First-principles data

CdZnHgSe3 (space group Cc) (-2% [010] uniaxial strain) was studied in r2SCAN meta-GGA, where its energy relative to the unstrained cell equals 1.802 meV/atom and its uniaxial stress, positive in tension equals -1.073 GPa.
Si (space group Ia-3) (+2.4% uniaxial strain along [111], other dimensions held) was studied in r2SCAN meta-GGA, where its energy relative to the unstrained cell equals 6.138 meV/atom and its uniaxial stress, positive in tension equals 4.434 GPa.
Within DFT-LDA, ZnMgSSe (space group R3m) (biaxial ε_∥ = -0.8%, (10-10) plane) is found to have an energy relative to the unstrained cell of 0.831 meV/atom and a mean in-plane stress, positive in tension of -0.750 GPa.
Within DFT (PBEsol), FeSi-type RuGe (-1% [001] uniaxial strain) is found to have an energy relative to the unstrained cell of 0.715 meV/atom and a uniaxial stress, positive in tension of -1.647 GPa.
RhLiRbCsBr6 (space group P3m1) (biaxial ε_∥ = +3%, (11-20) plane) was studied in PET-OMAD-S (machine-learned potential), where its energy relative to the unstrained cell equals 3.633 meV/atom and its mean in-plane stress, positive in tension equals 0.593 GPa.
ScSnSbTe4 (space group R3m) (+2% uniaxial strain along [0001], other dimensions held) was studied in optB88-vdW, where its energy relative to the unstrained cell equals 1.882 meV/atom and its uniaxial stress, positive in tension equals 0.904 GPa.
Within LAK, 3C-SiC (space group F-43m) (+1.5% biaxial strain in the (111) plane) is found to have an energy relative to the unstrained cell of 8.373 meV/atom and a mean in-plane stress, positive in tension of 8.592 GPa.
La2SrS2F4 (space group I4/mmm) (biaxial ε_∥ = -1%, (001) plane) was studied in r2SCAN meta-GGA, where its energy relative to the unstrained cell equals 1.753 meV/atom and its mean in-plane stress, positive in tension equals -1.578 GPa.